DFT (PBEsol) predicts that C5Mo6 [C2/m] (uniaxial strain ∥ [100]: +3%) has a N(E) within ~0.4 eV of EF of 0.600 states/eV per atom, a total energy per atom referenced to zero strain of 8.959 meV atom⁻¹ and a longitudinal stress in uniaxial tension (+) or compression (−) of 8.751 GPa.